First-principles data

α-cristobalite SiO2(101) with 4.9 single silanols per nm², reaction Y-O-H* + LaCp3 → Y-O-La(C5H5)2* + CpH (next cycle's ligand exchange; following O-H* + YCp3 → O-Y(C5H5)2* + CpH and then O-Y(C5H5)2* + H2O → O-Y(C5H5)(OH)* + CpH and then O-Y(C5H5)(OH)* + H2O → O-Y(OH)2* + CpH; the grafted Y is bonded to three O and one OH of the surface), 1.63 nm² cell
functional: r²SCAN+rVV10
remark: this method missed its lab check on barriers; a surface group had already gained or lost an atom, unlike in the equation; the starting fragment isn't quite the equation's
activation energy from the adsorbed state: 1.15 eV
relative energy of the TS (separated reactants = 0): -0.82 eV
reverse barrier from the adsorbed products: 0.20 eV
overall activation energy (maximum energy increase from any state to any later state, including desorption): 1.74 eV